First-principles data

- amorphous Ga-Zn oxide (Ga:Zn = 1:1), Ga atom (with a share of the trapped electrons; neighbours O at 1.87, 1.90 and 1.93 Å; nearest metal Zn at 2.43 Å; 4.28 Å from the defect) at an O vacancy holding one H (charge -1; as H on metal; the missing O was bonded to 1 Ga and 3 Zn; nearest metals Zn at 1.7 Å, Zn at 1.9 Å, Ga at 2.2 Å, Zn at 2.6 Å and Ga at 3.2 Å): HSE06 ΔSCF on r2SCAN geometries (remark: not checked against measurements; a learned potential made the glass; metals trap two of the electrons; without the cell's charged background, about 0.2 eV higher per unit of positive charge) gallium 2p core-level binding energy minus its mean value in the film without defects -1.01 eV